Simulation summary

Formula	Symmetry	System	Functional	Remark	Formation energy [eV]	measured
orthorhombic PdSe2	Pbca	neutral Li interstitial, 24-atom cell, Se-rich	LDA	doubtful: it includes the strain energy of another functional's geometry	-0.8	-
NiAl₇	#2	neutral interstitial N (Nᵢ), Ni-rich case, periodic cell with 32 atoms	PBEsol	-	-0.9	-
Sc₂InGaN₄	#166	neutral N-site vacancy (V_{N}) (next to 3 Ga and 3 Sc), 32-atom supercell, elemental reference states	PET-OMat-S (machine-learned potential)	-	2.9	-
Ba₃Sr	#225	neutral antisite Sr on the Ba sublattice (Sr_{Ba}) (next to 8 Ba), Ba-rich case, periodic cell with 32 atoms	PBE	doubtful: it includes the strain energy of another functional's geometry	0.0	-
TaNbO₅	#25	neutral interstitial F (Fᵢ), 28-atom supercell, elemental reference states	PBE	doubtful: the run may have ended in a false, metastable or unconverged electronic or spin state	-0.9	-
SiGe	#8	neutral Ge-site vacancy (V_{Ge}) (site 5 of 6), Si-rich case, periodic cell with 36 atoms	r2SCAN	doubtful: it includes the strain energy of another functional's geometry	3.7	-
SnGeO2	P4/nmm	neutral Sn vacancy, 32-atom cell, from the pure elements	r2SCAN+rVV10	-	2.9	-
In₂AlAs₃	#8	neutral interstitial Cu (Cuᵢ), 30-atom supercell, elemental reference states	PBE	doubtful	1.3	-
Al₃PAs₂	#156	neutral interstitial Li (Liᵢ), 24-atom supercell, elemental reference states	PBEsol+D3(BJ)	doubtful: it includes the strain energy of another functional's geometry	0.1	-
Zr₃Ta₃Al₂C₄	#164	neutral Al-site vacancy (V_{Al}), 36-atom supercell, elemental reference states	PBEsol	-	3.5	-
trigonal PtBi₂	#157	neutral Bi-site vacancy (V_{Bi}) (site 1 of 3), Pt-rich case, periodic cell with 27 atoms	PBE	-	0.7	-
Sc₂InAlO₆	#146	neutral antisite Al on the In sublattice (Al_{In}), 40-atom supercell, elemental reference states	SCAN	doubtful: it includes the strain energy of another functional's geometry	-3.1	-
CaSO₄	#31	neutral O-site vacancy (V_{O}) (site 1 of 3), 24-atom supercell, elemental reference states	vdW-DF-cx	doubtful: it includes the strain energy of another functional's geometry	2.7	-
HfSSe	-	neutral Se-on-S antisite (site 1 of 3) in a sheet, 27-atom cell, from the pure elements	MACE-MPA-0 (machine-learned potential)	-	0.3	-
trigonal Te	#152	neutral vacancy (V_{Te}), 27-atom supercell, elemental reference states	PET-MAD-S 1.6+D3(BJ) (machine-learned potential)	-	0.9	Te (P3121): vacancy formation energy = 0.8 eV (single crystal, approximate, from quenched-in acceptor concentration attributed to vacancies, quenching)
Al₅P₂As₃	#160	neutral antisite Al on the P sublattice (Al_{P}) (site 2 of 2), 70-atom supercell, elemental reference states	r2SCAN	doubtful: it includes the strain energy of another functional's geometry	4.4	-